Computed values

HfTi$_7$C$_2$N$_2$ in Pmm2, No. 25 by r2SCAN+SOC => density of states within about 0.4 eV of the Fermi energy 0.529 states/eV per atom
SrB$_6$ in Pm-3m, No. 221 by PET-MAD-S 1.6+D3(BJ) (machine-learned potential) => atomic volume 10 Å3/atom
BaLaAl2Ge2 in P-3m1, (11-20) surface, 4.3 Å film by GGA-PBEsol => density of states within about 0.2 eV of the Fermi energy 0.712 states/eV per atom
K$_3$CrH$_6$ in Fm-3m, No. 225, (110) slab, 8.9 Å film by r²SCAN => largest local spin magnetic moment μ$_{spin}$ 2.338 μB